DFT results

PET-OMAD-S (machine-learned potential) predicts that trigonal HgMgTe3Zn (P3m1) has an elastic constant C44 of 10.84 GPa, a polycrystalline Poisson's ratio ν (Hill average) of 0.354, a polycrystalline longitudinal elastic wave velocity vl of 3.134 km s⁻¹, a vt (polycrystal) of 1.492 km s⁻¹ and a θD^el of 157.5 K. PET-OMAD-S (machine-learned potential) gives trigonal Bi2CaSr2 (P-3m1) an elastic constant C44 of 17.92 GPa, a polycrystalline Poisson's ratio ν (Hill average) of 0.309, a polycrystalline longitudinal elastic wave velocity vl of 2.865 km s⁻¹, a vt (polycrystal) of 1.507 km s⁻¹ and a θD^el of 150.0 K. AM05 gives fcc Ca (Fm-3m) an elastic constant C44 of 14.68 GPa, an intraband plasma frequency ωp (isotropic average) of 4.198 eV, a (ρλ)_avg over directions of 11.99 10⁻¹⁶ Ω m², a polycrystalline Poisson's ratio ν (Hill average) of 0.293, a polycrystalline longitudinal elastic wave velocity vl of 4.244 km s⁻¹ and a vt (polycrystal) of 2.296 km s⁻¹. In experiments on Ca (Fm-3m), the C44 is 14 GPa (single crystal), the Poisson's ratio is 0.31 (fcc, polycrystal), the longitudinal speed of sound is 4180 m/s (α (Cu type, fcc)) and the transverse speed of sound is 2.49 km/s. PET-OMAD-S (machine-learned potential) predicts that L10 titanium monoaluminide (at 8 GPa) has an elastic constant C44 of 132.4 GPa, a polycrystalline Poisson's ratio ν (Hill average) of 0.275, a polycrystalline longitudinal elastic wave velocity vl of 7.426 km s⁻¹, a vt (polycrystal) of 4.136 km s⁻¹ and a θD^el of 558.8 K. Experiment gives TiAl (γ, P4/mmm) at ambient pressure a Poisson's ratio of 0.238. PET-MAD-S 1.6 (machine-learned potential) gives hexagonal N3Ta2W (P-6m2) an elastic constant C44 of 158.6 GPa, a polycrystalline Poisson's ratio ν (Hill average) of 0.241, a polycrystalline longitudinal elastic wave velocity vl of 5.775 km s⁻¹, a vt (polycrystal) of 3.374 km s⁻¹ and a θD^el of 508.0 K. DFT (PBEsol) predicts that tetragonal AgAlRuTi (I-4m2) has an elastic constant C44 of 69.03 GPa, an intraband plasma frequency ωp (isotropic average) of 4.290 eV, a ħω_p,ab of 4.544 eV, a free-carrier plasma energy in the c direction of 3.728 eV, a (ρλ)_avg over directions of 11.50 10⁻¹⁶ Ω m² and a resistivity–mean free path product in the basal plane of 9.695 10⁻¹⁶ Ω m². DFT (PBEsol) predicts that trigonal ordered Sn0.25Si0.75 (P3m1) has an elastic constant C44 of 35.66 GPa, a polycrystalline Poisson's ratio ν (Hill average) of 0.262, an empirically estimated Vickers hardness of 6.273 GPa, a polycrystalline longitudinal elastic wave velocity vl of 5.961 km s⁻¹, a vt (polycrystal) of 3.386 km s⁻¹ and a θD^el of 392.7 K. PET-OMAD-S (machine-learned potential) gives MoSi3C4 (P3m1) an elastic constant C44 of 83.93 GPa, a polycrystalline Poisson's ratio ν (Hill average) of 0.272, a polycrystalline longitudinal elastic wave velocity vl of 9.179 km s⁻¹, a vt (polycrystal) of 5.137 km s⁻¹ and a θD^el of 767.6 K.